Calculated properties

## orthorhombic Ba2AsSe3Br [Pnma, #62], Sn_As defect, in the growth that favours it most
r2SCAN+rVV10 with HSE06 band edges results
energy of defect formation with the Fermi level at the gap centre: 0.68 eV